{"formula": "CaCNBi", "sg": "R3m, No. 160", "xc": "vdW-DF-cx", "remark": "doubtful: it includes the strain energy of another functional's geometry", "formation energy per atom [eV atom⁻¹]": 0.0}
{"formula": "6H-zinc(II) sulfide", "case": "started as P63mc (form 1)", "xc": "PET-OMat-S+D3(BJ) (machine-learned potential)", "formation energy per atom [eV atom⁻¹]": -0.9, "experiment": "ZnS (phase not stated): formation enthalpy = -202.9 kJ/mol (298.16 K)"}
{"formula": "Zr2HfN3", "sg": "Immm", "xc": "TPSS", "remark": "doubtful: it includes the strain energy of another functional's geometry", "formation energy per atom [eV atom⁻¹]": -1.9}
{"formula": "Tl3SbS3", "sg": "R3m, No. 160", "xc": "PBEsol", "formation energy per atom [eV atom⁻¹]": -0.3}
{"formula": "intermetallic Ni2CuIn", "sg": "Amm2, No. 38", "xc": "PBEsol", "formation energy per atom [eV atom⁻¹]": -0.1}
{"formula": "GdTiO2S", "sg": "P4/mmm", "xc": "PBE", "formation energy per atom [eV atom⁻¹]": -2.4}
{"formula": "TiPb2S4Se2", "sg": "P-3m1", "xc": "optB88-vdW", "remark": "doubtful: it includes the strain energy of another functional's geometry", "formation energy per atom [eV atom⁻¹]": -0.5}
{"formula": "intermetallic NiPd", "sg": "Pm-3m, No. 221", "xc": "PET-OMat-S (machine-learned potential)", "formation energy per atom [eV atom⁻¹]": 0.1}
{"formula": "Ga2In2AsSb3", "sg": "Pm, No. 6", "xc": "PBEsol", "formation energy per atom [eV atom⁻¹]": -0.1}
{"formula": "MgCr4O8", "sg": "F-43m", "case": "spins ferromagnetic", "xc": "PBE", "formation energy per atom [eV atom⁻¹]": -2.0}
{"formula": "HfZrB2", "sg": "P4/mmm", "xc": "SevenNet-0 (machine-learned potential)", "formation energy per atom [eV atom⁻¹]": -0.4}
{"formula": "SiGe5P8", "sg": "Pm, No. 6", "xc": "PBEsol", "formation energy per atom [eV atom⁻¹]": 0.2}